Calculated properties

| Formula | Space group | Case | Method | Remark | Result |
|---|---|---|---|---|---|
| zinc-blende InAs | F-43m | Te substituting for As, 1 in 16 | DFT (PBE) | - | theoretical E$_{gap}$ (HOMO-LUMO) 0.000 eV |
| Nb2VSi6 | C222 | (001) surface, 19.5 Å film | DFT (PBEsol) | - | surface energy per unit area 2.42 J m-2 |
| IrO$_5$W | Amm2, #38 | (010) surface plane, film 9.8 angstroms in thickness | DFT (PBEsol) | - | surface energy per unit area 0.85 J m-2 |
| CdGeS$_4$Zn | Imma, #74 | - | PBEsol+D3 | - | ΔH$_f$ -0.64 eV atom⁻¹ |
| rock-salt indium mononitride | Fm$\bar{3}$m, #225 | (001) surface plane, film 11.6 angstroms in thickness | DFT (PBEsol) | - | surface energy per unit area 0.93 J m-2 |
| PbSnTe$_2$ | P4/nmm, #129 | neutral Te vacancy defect (next to 5 Pb and 1 Sn), 32 atoms per supercell | DFT (PBEsol) | - | average outward displacement of the defect's nearest neighbors -0.142 Å; maximum host-atom displacement 0.556 Å |
| wurtzite AlP | P63mc | (11-20) surface, 3.9 Å film | r²SCAN+D3(BJ) | - | IP 6.24 eV |
| InSb$_2$ScTe$_6$ | - | neutral Te vacancy defect (site 3 of 6) in a sheet, 20-site supercell, all Δμ = 0 relative to the elemental phases | PET-OMAD-S (machine-learned potential) | - | E$_f$ 1.74 eV |
| boron nitride | P$\bar{6}$m2, #187 | isolated sheet, N = 2 layers | r²SCAN+rVV10 | - | avg. NN distance r$_{NN}$ 1.444 Å; thickness excluding van der Waals radii 3.292 Å; mean interlayer distance 3.290 Å |
| ordered BaZr$_{0.5}$Ti$_{0.5}$O$_3$ | Fm$\bar{3}$m, #225 | neutral Zr vacancy defect, 40 atoms per supercell | DFT (PBE) | doubtful: the moment doesn't fit the electron count, so bands are partly filled on this k-mesh | total magnetic moment per cell 3.333 μ_B; max. atomic spin moment m$_s$ 0.320 μ_B |
| Pb$_3$SeTe$_2$ | P$\bar{3}$m1, #164 | (10$\bar{1}$0) surface plane, film 15.5 angstroms in thickness | DFT (PBEsol) | - | surface energy per unit area 0.43 J m-2 |
| Cd$_5$MgO$_6$ | P3m1, #156 | - | PBE+D4 | doubtful: the gap is so narrow that the bands may be crossed or inverted | theoretical electronic band gap 0.04 eV |
| GeSbTi | P4/nmm, #129 | (100) surface plane, film 5.5 angstroms in thickness | DFT-LDA | - | mean density of states in a window of roughly ±0.2 eV centred on E$_F$ 0.897 states/eV per atom |
| PtS$_2$Te$_2$Zr | Pm, #6 | isolated sheet, N = 2 layers | r2SCAN meta-GGA | doubtful | work function 4.44 eV |
| LaO$_8$Ta$_2$Y | P2, #3 | neutral Ta vacancy defect (site 1 of 2), 24 atoms per supercell | DFT (PBE) | doubtful | total magnetic moment per cell 3.021 μ_B; max. atomic spin moment m$_s$ 0.912 μ_B |
| GaInO$_3$ | R3c, #161 | - | DFT (PBEsol) | - | lattice parameter a 5.268 Å; lattice constant c 13.81 Å |